First-principles data

Task: estimate the DFT-r2SCAN result for a neutral Li interstitial in MgZn7S4Se4 (P3m1) (48-atom cell).
Answer: largest shift of a host atom 0.207 Å

Q: What does DFT-PBEsol give for the (110) facet of lanthanum gold sulfide (La<sub>3</sub>AuS<sub>6</sub>) (P-1) (7.1 Å film)?
A: The surface energy is 0.57 J/m².

Q: What does DFT-PBEsol give for the (001) surface of KSbF6 (Fm-3m) (4.5 Å film)?
A: The surface energy is 0.08 J/m².

Q: What does DFT-HSE06 give for a film with its surfaces parallel to the (100) planes of ZrPd<sub>2</sub>Zn<sub>2</sub> intermetallic (about 11 Å thick (on the ordered crystal's own axes), with Ni for the outermost Pd)?
A: The calculated band gap is 0.00 eV.